DFT results

Formula	Symmetry	Case	Theory	Remark	Result
tetragonal Sb3Al2N5	I-4m2, #119	-	TASK	-	electronic DOS in a window of about ±0.2 eV centered on the Fermi energy 0.167 states/eV per atom
tetragonal Rh2NiZn4	I4/mmm, #139	-	DFT-PBEsol	-	lowest zone-centre optic mode frequency (negative when imaginary) 57.85 cm⁻¹; phonon contribution to the basal-plane electrical resistivity at 300 K 5.338 μΩ cm; c-axis electron-phonon resistivity at 300 K 8.975 μΩ cm; electron-phonon interaction constant lambda 0.102; conduction-electron mean free path at 300 K 36.01 nm
rhombohedral GaInS2	R3m, #160	-	LMBJ	doubtful: the gap is so narrow that the bands may be inverted	effective mass of electrons 0.21 mₑ
Cd2SnSiP4	I-4	+1.2% biaxial strain in the (110) plane	DFT-r2SCAN	-	lowest zone-centre optic mode frequency (negative when imaginary) 64.43 cm⁻¹; average electronic part of the relative permittivity 10.23; n_∞ (orientational average) 3.199